Simulation summary

Within r²SCAN+rVV10, KLa2CuSe4 in Cmcm is found to have a D<sub>calc</sub> of 5.08 g/cm3, a formation energy with respect to competing phases of 6 meV atom⁻¹ and an atomization energy per atom of 4.85 eV per atom. Within r²SCAN+rVV10, orthorhombic Hg<sub>2</sub>CdTe<sub>2</sub>S in Cmc2<sub>1</sub> is found to have a calculated bandgap of 0.19 eV. The (0001) surface of Bi in P6/mmm was studied in r2SCAN meta-GGA, where its E<sub>vac</sub> − E<sub>F</sub> equals 3.92 eV. Experimentally, Bi (R-3m) has a work function of 4.22 eV (photoelectric). BaW2O6(TeO3) in Pnma was studied in r2SCAN meta-GGA, where its ΔE<sub>f</sub> equals -2.29 eV per atom. D022 TiAl<sub>3</sub> was studied in a learned potential, quasi-harmonic to first order, on a structure that the potential relaxed and DFT didn't, where its coefficient of linear thermal expansion parallel to c at room temperature (machine learning force field) equals 12.6 ppm/K. Measurements on TiAl3 (I4/mmm) find a linear thermal expansion coefficient of 14 10⁻⁶/K. rhombohedral BiGeTe<sub>3</sub> in R-3 was studied in rev-vdW-DF2, where its D<sub>calc</sub> equals 6.56 g/cm3 and its formation energy with respect to competing phases equals 10 meV atom⁻¹. Within r2SCAN meta-GGA, tetragonal Mn<sub>6</sub>Zn<sub>2</sub>CN in P4/mmm is found to have a V/N of 12.5 Å^3/atom. Within r2SCAN meta-GGA, orthorhombic ZnPt<sub>3</sub>O<sub>6</sub> in Cmmm is found to have a V/N of 11.2 Å^3/atom. triclinic Pd<sub>72</sub>PtSi<sub>23</sub> in P1 was studied in r2SCAN meta-GGA, where its D<sub>calc</sub> equals 10.09 g/cm3, its formation energy with respect to competing phases equals 13 meV atom⁻¹, its atomization energy per atom equals 4.82 eV per atom and its Fermi-level density of states equals 0.29 per eV per atom. Within r2SCAN meta-GGA, orthorhombic GdPtIn<sub>2</sub> in Cmcm is found to have a K<sub>0</sub> of 98 GPa. Within r2SCAN meta-GGA, the (110) facet of thortveitite-type In<sub>2</sub>Si<sub>2</sub>O<sub>7</sub> is found to have an ionisation energy of 7.58 eV. Within r2SCAN meta-GGA, cubic TiNi<sub>6</sub>Ge in Fm-3m is found to have a ΔE<sub>f</sub> of -0.31 eV per atom.